Computed values

K₃VO₄ (Pmn2₁, No. 31) was studied in r²SCAN, where its calculated energy gap equals 4.3 eV.

LiThNSe (P4/nmm) was studied in r²SCANh, where its calculated energy gap equals 3.3 eV.